Calculated properties

TiPdSi2 (010) surface (P2_1/m), 5.3 Å slab by PBEsol => surface formation energy 1.59 J/m2
bct In (101) surface, 13.5 Å slab by MACE-MPA-0 (machine-learned potential) (remark: doubtful) => surface formation energy 0.31 J/m2 [experiment: In (I4/mmm): mean surface energy 0.63 J/m² (generally measured just below the melting point)]
Na2LiF3 (10-10) surface (P-3m1), 11.0 Å slab by PBE => surface formation energy 0.64 J/m2
Al (Fm-3m), (110) surface, 17.0 Å film by EAM (force field) => surface formation energy 1.01 J/m2 [experiment: Al (Fm-3m): mean surface energy 1.08 J/m² (at the melting point)]
YTi2S4I (101) surface (P4/mmm), 4.1 Å slab by PBEsol => surface formation energy 0.34 J/m2
chalcopyrite CuInS2 (110) surface (I-42d), 5.9 Å slab by revPBE => surface formation energy 0.36 J/m2
rock-salt LiCl (001) surface (Fm-3m), 12.8 Å slab by LDA (remark: doubtful: it includes the strain energy of another functional's geometry) => surface formation energy 0.31 J/m2
ordered Ge0.5Si0.5O2 (110) surface (C222_1), 5.1 Å slab by PBE+D3(BJ) (remark: doubtful: it includes the strain energy of another functional's geometry) => surface formation energy 0.61 J/m2
orthorhombic MgSiN2 (010) surface, 9.7 Å slab by rev-vdW-DF2 (remark: doubtful: it includes the strain energy of another functional's geometry) => surface formation energy 2.27 J/m2
chalcopyrite CuGaSe2 (110) surface (I-42d), 7.9 Å slab by PBE+D3(BJ) (remark: doubtful: it includes the strain energy of another functional's geometry) => surface formation energy 0.59 J/m2
YAl2N3 (P-3m1), (10-10) surface, 13.4 Å film by PBEsol (remark: doubtful: it includes the strain energy of another functional's geometry) => surface formation energy 2.26 J/m2
pyrite-type PdSe2 (100) surface, 9.5 Å slab by PW91 (remark: doubtful: it includes the strain energy of another functional's geometry) => surface formation energy 0.09 J/m2